DFT results

| compound | symmetry | system | method | surface energy [J m⁻²] |
|---|---|---|---|---|
| NaNpO2(CO3) | Pmn21 | (1 1 0) slab, O termination above half a plane of Np2O4, C, O and O | r²SCAN | 0.54 |